{"formula": "HfTi3C2Si2", "sg": "Pm", "case": "neutral C vacancy (next to 1 Hf and 5 Ti), 32-atom cell, from the pure elements", "xc": "HSE06", "remark": "doubtful: it includes the strain energy of another functional's geometry", "energy of formation [eV]": 2.78}
{"formula": "Cd2SnO4", "sg": "Pbam", "case": "silicon incorporated on the cadmium sublattice, 1 in 8", "xc": "HSE12", "remark": "doubtful", "net magnetic moment of the simulation cell (spin only) [Bohr magnetons]": 0.500, "largest local magnetic moment (spin contribution) [Bohr magnetons]": 0.228}
{"formula": "(010) K2VCl3F surface", "sg": "Immm", "case": "12.2 Å film", "xc": "HSE12s", "remark": "not the ground state", "VBM depth below vacuum [eV]": 4.88}
{"formula": "KPrTe4", "sg": "P4/nbm", "xc": "PBEsol+SOC", "net magnetization [Bohr magnetons per atom]": 0.34}
{"formula": "Ti4Mo3", "sg": "Cm", "xc": "PET-MAD-S 1.6 (machine-learned potential)", "formation energy per atom [eV per atom]": -0.12}
{"formula": "ScAlN2", "sg": "R3m", "case": "sulfur incorporated on the nitrogen sublattice (next to 4 Sc), 1 in 16", "xc": "HSE06", "theoretical widest gap in the density of states around EF [eV]": 2.017, "theoretical gap between the highest occupied and lowest unoccupied levels [eV]": 1.212, "net magnetic moment of the simulation cell (spin only) [Bohr magnetons]": 1, "largest local magnetic moment (spin contribution) [Bohr magnetons]": 0.105}
{"formula": "SrRh2As2", "sg": "I4/mmm", "xc": "HSE06", "theoretical electronic band gap [eV]": 0.00}
{"formula": "Hf2ZrCu5", "sg": "I4/mmm", "xc": "SOGGA", "remark": "doubtful: it includes the strain energy of another functional's geometry", "ΔH_mix relative to Zr3Cu5 (P4/mmm) and Hf3Cu5 (P4/mmm) [meV atom⁻¹]": -1.871}